Computed values

Au2AgIn2 (P3m1) | r2SCAN+rVV10 (remark: doubtful) | average DOS within approximately ±0.2 eV of the Fermi level 0.321 states/eV per atom
inverse perovskite LiSrH3 (Pm-3m) | HSE06 | calculated band gap 2.77 eV